Computed values

| Formula | System | Functional | Remark | Shortest O–Co_surf bond distance [angstrom] | Longest O–Co bond length to the surface [angstrom] | Height above the topmost non-hydrogen atom of the adsorbate-free surface [angstrom] |
|---|---|---|---|---|---|---|
| clean Co(0001) | O atom (bonded to 3 Co of the surface) of the adsorbed product of the step OMe* → O* + CH3* (earlier: OMe is adsorbed alone), coverage 1.19 per nm² | r2SCAN+rVV10 | the product may have lower forms | 1.84 | 1.93 | 1.2 |